Computed values

formula, space group, system, theory, ¹⁴N Fermi contact hyperfine constant [MHz], dipolar hyperfine coupling T of ¹⁴N (A∥ = A_iso + 2T) [MHz], ¹⁴N nuclear quadrupole coupling constant [MHz], integrated spin magnetization in the atom's Voronoi volume [electrons]
beta-Si3N4, P63/m, "interstitial Fe, charge 0, spin 1, about S6 symmetry, nucleus: N with 3 Si at 1.73 Å, 4.44 Å from the atom with the most spin, mean of 6 alike", PBEsol on HSE06 geometries, -0.48, 0.06, -2.22, 0.000